First-principles data

bare W(110), reaction HfCp(OMe)3 → C8H13HfO3* + H* (by C-H scission; HfCp(OMe)3 = (cyclopentadienyl)trimethoxohafnium) at a full inhibitor layer of aniline (bound by aniline → C6H6N* + ½ H2; 2.7 per nm²), less one molecule per cell,, 1.48 nm² cell, gas at 10 Pa by transition-state theory on r2SCAN+rVV10 (remark: not checked against measurements; from a constrained structure, not a true saddle; other bonds change too; with estimated vibrations) → log10(net TOF / s⁻¹) at 150 °C, without competing reactions 4.1, log10(net TOF / s⁻¹) at 250 °C, without competing reactions 4.1, log10(net TOF / s⁻¹) at 350 °C, without competing reactions 4.0
bare Ru(0001) surface, trihydrido(trimethylamine)aluminium adsorbed on a full inhibitor layer of (dimethylamino)trimethylsilane (bound by SiMe3(NMe2) → SiC5H14N* + ½ H2; 1.9 per nm²), less one molecule per cell,, 1.57 nm² periodic slab model by rev-vdW-DF2//r2SCAN+rVV10 (remark: not checked against measurements) → molecular adsorption energy, E(surface + molecule) − E(surface) − E(molecule) -3.40 eV
bare Cu(111), reaction Ru(PhEt)(Et-chd) → RuC8H12* + C8H10* (Ru(PhEt)(Et-chd) = (1-ethyl-1,4-cyclohexadiene)(ethylbenzene)ruthenium), 1.48 nm² cell by RPBE//r2SCAN+rVV10 (remark: not checked against measurements; a structure isn't fully relaxed) → reaction energy before product desorption, relative to the separated reactants, with the surface annealed 0.89 eV
amorphous HfO$_{2}$ with 6.7 OH/nm², reaction O-[C3H9Si]* + HfI4 → O-HfI3* + [C3H9Si]I at a full inhibitor layer of (dimethylamino)trimethylsilane (bound by SiMe3(NMe2) + H* → SiC3H9* + C2H7N; 2.5 per nm²), lateral cell area 1.19 nm², under 10 Pa of gas by transition-state theory on ωB97M-V//r2SCAN+rVV10 (remark: not checked against measurements; one patch of a glass that a learned potential made; with estimated vibrations) → log k (base 10, k in s⁻¹) for the surface reaction from the adsorbed state at 250 °C -9.7
disordered RuO2 layer on Ru(0001), with 3.8 OH per nm² (a model of ruthenium's native oxide), reaction O-H* + Zr(NMe2)4 → O-Zr(NMe2)3* + HNMe2 (Zr(NMe2)4 = tetrakis(dimethylamido)zirconium), 1.57 nm² cell, gas at 10 Pa by transition-state theory on rev-vdW-DF2//r2SCAN+rVV10 (remark: not checked against measurements; its electronic state is in doubt; one patch of a glass that a learned potential made) → Arrhenius activation energy of the gaseous product's desorption step, 250 °C 1.12 eV, log10(k$_{des}$/s⁻¹) of the gaseous product at 250 °C 7.1
amorphous Si$_{3}$N$_{4}$, surface groups: 4.3 NH$_{2}$/nm² + 4.3 NH/nm², bis(acetylacetonato)dicarbonylruthenium adsorbed, 2.33 nm² periodic slab model by transition-state theory on ωB97M-V//r2SCAN+rVV10 (remark: not checked against measurements; one patch of a glass that a learned potential made; the slab has a lower form) → Arrhenius activation energy for molecular desorption (250 °C) 1.08 eV, log10 k$_{des}$ (k$_{des}$ in s⁻¹) for desorption of the intact molecule at 150 °C 6.7, log10 k$_{des}$ (k$_{des}$ in s⁻¹) for desorption of the intact molecule at 250 °C 9.2, log10 k$_{des}$ (k$_{des}$ in s⁻¹) for desorption of the intact molecule at 350 °C 10.8, log10 k$_{des}$ (k$_{des}$ in s⁻¹) for desorption of the intact molecule at 450 °C 12.0
amorphous MoO3 with 4.1 OH per nm² (a model of molybdenum's native oxide), carrying the product of Ru(dmbd)(CO)3 → Ru(dmbd)(CO)2* + CO, H2 adsorbed, 1.46 nm² periodic slab model by r2SCAN+rVV10 (remark: one patch of a glass that a learned potential made; the precursor's own reaction is doubtful) → supercell dipole moment change due to adsorption, positive when the positive end points to the vacuum 0.34 e Å, zero-point energy correction to the adsorption energy 0.17 eV, harmonic-limit adsorption entropy at 250 °C, 1 bar -116 J/(mol K)
wurtzite CoO(0001) with 5.7 bridging OH per nm² (a model of cobalt's native oxide), reaction Ru(PhEt)(Et-chd) → Ru(PhEt)* + Et-chd (Ru(PhEt)(Et-chd) = (1-ethyl-1,4-cyclohexadiene)(ethylbenzene)ruthenium), 1.40 nm² cell, gas at 10 Pa by transition-state theory on r2SCAN+rVV10 (remark: this method missed its lab check on sticking probabilities; a lower path may exist; crowded by its periodic images) → activation energy of the reaction from the adsorbed state, from the local Arrhenius slope at 250 °C 1.33 eV, log10 of the prefactor of the reaction from the adsorbed state in s⁻¹ at 250 °C 13.7, log k (base 10, k in s⁻¹) for the surface reaction from the adsorbed state at 250 °C 0.9
amorphous Ta2O5 with 4.7 OH per nm², carrying the product of O-H* + MoO2(acac)2 → O-MoO2(acac)* + Hacac, reaction MoO2(acac)* + H2 → MoHO2* + Hacac, 1.27 nm² cell, gas at 10 Pa by transition-state theory on rev-vdW-DF2//r2SCAN+rVV10 (remark: not checked against measurements; one patch of a glass that a learned potential made; the precursor's own reaction is doubtful; the reference surface relaxed to a lower form; the slab has a lower form) → activation energy of the reaction from the adsorbed state, from the local Arrhenius slope at 250 °C 1.32 eV, log k (base 10, k in s⁻¹) for the surface reaction from the adsorbed state at 250 °C -1.5, log10 of the back-reaction rate constant in s⁻¹ at 250 °C 4.4, Arrhenius activation energy of the gaseous product's desorption step, 250 °C 1.28 eV, log10(k$_{des}$/s⁻¹) of the gaseous product at 250 °C 6.9, log10 of the reaction probability per impingement at T = 250 °C -14.7
bare Rh(111) surface, inhibitor layer of aniline (bound by aniline → C6H6N* + ½ H2), 0.99 nm² slab cell, inhibitor loading 1.0 molecules/nm² by r2SCAN+rVV10 → mean nitrogen-rhodium bond length to the surface 2.06 Å, mean carbon-rhodium bond length to the surface 2.18 Å, mean Bader charge of the largest adsorbed fragment of a molecule -0.42 e, change in the surface-normal dipole moment per cell compared with the uninhibited surface, positive if its positive end is on the vacuum side 0.47 e Å
a-Al$_{2}$O$_{3}$ surface covered with fluorine at 7.2 atoms/nm², methoxo(methyl)bis(methylcyclopentadienyl)hafnium adsorbed, 2.22 nm² periodic slab model by r2SCAN+rVV10 (remark: one patch of a glass that a learned potential made; the slab has a lower form) → supercell dipole moment change due to adsorption, positive when the positive end points to the vacuum 1.10 e Å, zero-point energy correction to the adsorption energy 0.11 eV, harmonic-limit adsorption entropy at 250 °C, 1 bar -244 J/(mol K)
clean (100)-oriented TiN surface, reaction [C4H9S]* + Ru(acac)2(CO)2 → [C4H9S]Ru(acac)2(CO)* + CO (Ru(acac)2(CO)2 = bis(acetylacetonato)dicarbonylruthenium) at a full inhibitor layer of butanethiol (bound by BuSH → C4H9S* + ½ H2; 5.6 per nm²), lateral cell area 1.78 nm², under 10 Pa of gas by transition-state theory on rev-vdW-DF2//r2SCAN+rVV10 (remark: not checked against measurements; from a constrained structure, not a true saddle; the reference layer relaxed to a lower form; with estimated vibrations) → log k (base 10, k in s⁻¹) for the surface reaction from the adsorbed state at 250 °C -57.1